First-principles data

With PET-OMAD-S (machine-learned potential), we obtain for trigonal TaSiC2 in P3m1, #156 (+1% biaxial strain in the (0001) plane, other dimensions held) an energy relative to the unstrained cell of 3.450 meV/atom and a mean in-plane stress, positive in tension of 4.446 GPa.

Calculations on perovskite rubidium manganese fluoride in Pm-3m, #221 (+0.8% biaxial strain in the (001) plane) with CHGNet 0.3.0+D3(BJ) (machine-learned potential) yield an energy relative to the unstrained cell of 0.852 meV/atom and a mean in-plane stress, positive in tension of 0.935 GPa.

Calculations on orthorhombic In6AlAs4Sb3 in Imm2, #44 (-1% biaxial strain in the (001) plane) with DFT (LDA) yield an energy relative to the unstrained cell of 1.378 meV/atom and a mean in-plane stress, positive in tension of -0.750 GPa.

Calculations on trigonal GaAl2AsSb2 in P3m1, #156 (-1% biaxial strain in the (11-20) plane) with DFT (PBE) yield an energy relative to the unstrained cell of 2.043 meV/atom and a mean in-plane stress, positive in tension of -1.146 GPa.

Calculations on tetragonal niobium phosphide (NbP) in I4_1md, #109 (+2.25% biaxial strain in the (001) plane, other dimensions held) with PET-OMat-S (machine-learned potential) yield an energy relative to the unstrained cell of 22.20 meV/atom and a mean in-plane stress, positive in tension of 9.270 GPa.

With MACE-MPA-0 (machine-learned potential), we obtain for ScAlO3 in C2/m (-1.6% biaxial strain in the (001) plane) an energy relative to the unstrained cell of 6.372 meV/atom and a mean in-plane stress, positive in tension of -5.598 GPa.

With EAM (force field), we obtain for hcp ruthenium in P6_3/mmc, #194 (+3.38% shear strain between [0001] and [1-100]) an energy relative to the unstrained cell of 9.673 meV/atom and a shear stress of 6.813 GPa.

Calculations on monoclinic NbW2Ta in P2/m, #10 (-2.4% biaxial strain in the (001) plane) with DFT (r2SCAN) (remark: doubtful) yield an energy relative to the unstrained cell of 16.95 meV/atom.